Computed values

Hf2ZrRh in #123, uniaxial [110] strain of -0.8% by PET-MAD-S 1.6 (machine-learned potential) => softest optical mode frequency at q = 0 (negative if unstable) 83.40 cm-1
Zr2CSn MAX phase in #194 by PBEsol => softest optical mode frequency at q = 0 (negative if unstable) 68.33 cm-1